Calculated properties

| crystal | system | functional | remark | result |
|---|---|---|---|---|
| reaction SiC* → C* + Si* on Si-terminated CoSi2(111) | - | harmonic transition-state theory on r²SCAN+rVV10//rev-vdW-DF2 | the same calculation in rev-vdW-DF2 missed its lab check on barriers | log10 of the forward rate coefficient in s⁻¹ at 200 °C 0.6; log10 of the forward rate coefficient in s⁻¹ at 300 °C 2.7; log10 of the forward rate coefficient in s⁻¹ at 400 °C 4.2 |
| the reaction TiF4* + H* → TiF3* + HF* on Al-terminated γ-TiAl(110) | - | harmonic transition-state theory on r²SCAN+rVV10//rev-vdW-DF2 | the same calculation in rev-vdW-DF2 missed its lab check on barriers; the slab's lower magnetic state isn't used | common logarithm of the rate constant of the forward reaction in s⁻¹ per site, at 200 °C and unit coverages -16.3; common logarithm of the rate constant of the forward reaction in s⁻¹ per site, at 300 °C and unit coverages -11.0; common logarithm of the rate constant of the forward reaction in s⁻¹ per site, at 400 °C and unit coverages -7.3 |
| Mo adatom formation via Mo(N(CH₃)₂)* → Mo* + N(CH₃)₂* on the Si-terminated (110) face of Mo₃Si | - | harmonic transition-state theory on rev-vdW-DF2 | this method missed its lab check on barriers | log10 of the forward rate coefficient in s⁻¹ at 200 °C 5.2; log10 of the forward rate coefficient in s⁻¹ at 300 °C 6.6; log10 of the forward rate coefficient in s⁻¹ at 400 °C 7.6; log10 of the reverse rate constant in s⁻¹ at 300 °C, per site at unit coverages 10.6 |
| the reaction NiCl* → Ni* + Cl* on Si-terminated NiSi2(111) | - | harmonic transition-state theory on RPBE//rev-vdW-DF2 | - | log10 of the forward rate coefficient in s⁻¹ at 200 °C 1.8; log10 of the forward rate coefficient in s⁻¹ at 300 °C 3.7; log10 of the forward rate coefficient in s⁻¹ at 400 °C 5.1; log10 of the reverse rate constant in s⁻¹ at 300 °C, per site at unit coverages 1.6 |
| CHCHCHCHCC(ads) → CHCCHCHCC(ads) + H(ads) on the Mo(110) surface | - | harmonic transition-state theory on rev-vdW-DF2 | this method missed its lab check on barriers | log10 of the forward rate coefficient in s⁻¹ at 200 °C 11.3; log10 of the forward rate coefficient in s⁻¹ at 300 °C 11.7; log10 of the forward rate coefficient in s⁻¹ at 400 °C 11.9; log10 of the reverse rate constant in s⁻¹ at 300 °C, per site at unit coverages 3.0 |
| CHOH(ads) → COH(ads) + H(ads) on the Pt(111) surface | - | harmonic transition-state theory on optB88-vdW//rev-vdW-DF2 | the same calculation in rev-vdW-DF2 missed its lab check on barriers | log10 of the forward rate coefficient in s⁻¹ at 200 °C 7.7; log10 of the forward rate coefficient in s⁻¹ at 300 °C 8.7; log10 of the forward rate coefficient in s⁻¹ at 400 °C 9.3; log10 of the reverse rate constant in s⁻¹ at 300 °C, per site at unit coverages 2.8 |
| the reaction CH2CHCHCH2O* → CH2CHCHCH2* + O* on Ir(211) | - | harmonic transition-state theory on r²SCAN+rVV10//rev-vdW-DF2 | the same calculation in rev-vdW-DF2 missed its lab check on barriers | log10 of the forward rate coefficient in s⁻¹ at 200 °C 0.6; log10 of the forward rate coefficient in s⁻¹ at 300 °C 3.0; log10 of the forward rate coefficient in s⁻¹ at 400 °C 4.6; log10 of the reverse rate constant in s⁻¹ at 300 °C, per site at unit coverages -5.4 |
| the reaction Al(CH3)2F* → Al(CH3)2* + F* on Al/Ir-terminated IrAl(110) | - | harmonic transition-state theory on r²SCAN+rVV10//rev-vdW-DF2 | the same calculation in rev-vdW-DF2 missed its lab check on barriers | log10 of the forward rate coefficient in s⁻¹ at 200 °C 0.8; log10 of the forward rate coefficient in s⁻¹ at 300 °C 3.0; log10 of the forward rate coefficient in s⁻¹ at 400 °C 4.5; log10 of the reverse rate constant in s⁻¹ at 300 °C, per site at unit coverages 11.8; log10 of the reactive sticking probability at 300 °C 0.0 |
| reaction Mo(Cp)* + H* → Mo* + CpH* on Si-terminated tetragonal MoSi2(112) | - | harmonic transition-state theory on RPBE//rev-vdW-DF2 | the saddle is only one stage's, and another may be higher; a much lower path may exist; DFT didn't follow the whole path | common logarithm of the rate constant of the forward reaction in s⁻¹ per site, at 200 °C and unit coverages -18.5; common logarithm of the rate constant of the forward reaction in s⁻¹ per site, at 300 °C and unit coverages -13.0; common logarithm of the rate constant of the forward reaction in s⁻¹ per site, at 400 °C and unit coverages -9.2; log10 of the reverse rate constant in s⁻¹ at 300 °C, per site at unit coverages 6.6 |
| *Ti(NH)F₂ + *H → *Ti(NH)F + *HF on the mixed N/Ti-terminated TiN(100) surface | - | harmonic transition-state theory on optB88-vdW//rev-vdW-DF2 | the same calculation in rev-vdW-DF2 missed its lab check on barriers; freeing the products takes more than this barrier; a reactant or product has no intact minimum | common logarithm of the rate constant of the forward reaction in s⁻¹ per site, at 200 °C and unit coverages -9.2; common logarithm of the rate constant of the forward reaction in s⁻¹ per site, at 300 °C and unit coverages -5.4; common logarithm of the rate constant of the forward reaction in s⁻¹ per site, at 400 °C and unit coverages -2.7 |
| reaction Co(acac)* + O* → Co* + CH3C(O)2CHC(CH3)O* on Co(0001) | acac: acetylacetonate | harmonic transition-state theory on r²SCAN+rVV10//rev-vdW-DF2 | the same calculation in rev-vdW-DF2 missed its lab check on barriers; only an estimate, as no saddle converged | common logarithm of the rate constant of the forward reaction in s⁻¹ per site, at 200 °C and unit coverages -1.1; common logarithm of the rate constant of the forward reaction in s⁻¹ per site, at 300 °C and unit coverages 1.2; common logarithm of the rate constant of the forward reaction in s⁻¹ per site, at 400 °C and unit coverages 2.9; log10 of the reverse rate constant in s⁻¹ at 300 °C, per site at unit coverages 4.9 |
| reaction Ti(CH3C(CH2)CH3)CpCl2* → TiCpCl2* + CH3C(CH2)CH3* on Al-terminated Al3Ti(110) | - | harmonic transition-state theory on RPBE//rev-vdW-DF2 | the barrier may be far too high, as the path may not begin at the reactant's lowest pose | log10 of the forward rate coefficient in s⁻¹ at 200 °C 13.0; log10 of the forward rate coefficient in s⁻¹ at 300 °C 13.1; log10 of the forward rate coefficient in s⁻¹ at 400 °C 13.1; log10 of the reverse rate constant in s⁻¹ at 300 °C, per site at unit coverages -1.6 |